Simulation summary

LuCo2Ge2 (space group I4/mmm), (100) surface, 7.7 Å film; MS-B86bl; density of states within about 0.2 eV of the Fermi level: 0.735 states/eV per atom
WNb$_2$ (space group I4/mmm), (0 0 1) face, 9.7 Å film; SG4; density of states within about 0.2 eV of the Fermi level: 1.314 states/eV per atom
Mo$_6$Ta (space group I4/mmm); HSE06; density of states within about 0.2 eV of the Fermi level: 0.344 states/eV per atom
ScYSi (space group I4/mmm); LDA (VWN); density of states within about 0.2 eV of the Fermi level: 1.339 states/eV per atom
Cu$_7$Ag (space group P4/mmm), (1 1 0) face, 9.2 Å film; r2SCAN; density of states within about 0.2 eV of the Fermi level: 0.275 states/eV per atom
AlAu$_2$Sr$_2$ (space group Fdd2), (1 0 0) face, 10.8 Å film; r2SCAN+D4+SOC; density of states within about 0.2 eV of the Fermi level: 0.440 states/eV per atom
Al$_3$IrTa$_2$ (space group P6$_3$/mmc), (10$\bar{1}$0) face, 4.4 Å film; r2SCAN+D3(BJ)-ATM+SOC; density of states within about 0.2 eV of the Fermi level: 0.785 states/eV per atom
Ti2Si (space group I4/mcm), (100) surface, 15.2 Å film; HSE06; density of states within about 0.2 eV of the Fermi level: 0.390 states/eV per atom
SnAuPd$_3$ (space group C2/c); PBEsol; density of states within about 0.2 eV of the Fermi level: 0.414 states/eV per atom; shear modulus (Hill average): 34.78 GPa; Young's modulus (Hill average): 97.80 GPa; Poisson's ratio (Hill average): 0.406; longitudinal speed of sound in a polycrystal: 4.086 km/s; transverse speed of sound in a polycrystal: 1.626 km/s
Pt4Ag (space group I4/m), (110) surface, 13.3 Å film; vdW-DF3-opt2; density of states within about 0.2 eV of the Fermi level: 1.481 states/eV per atom
In$_3$CuPt$_2$La$_3$ (space group P$\bar{6}$2m); HISS; density of states within about 0.2 eV of the Fermi level: 0.442 states/eV per atom
Ni$_2$MgH$_3$ (space group Cmce), (1 1 0) face, 8.0 Å film; r2SCAN+rVV10; density of states within about 0.2 eV of the Fermi level: 0.286 states/eV per atom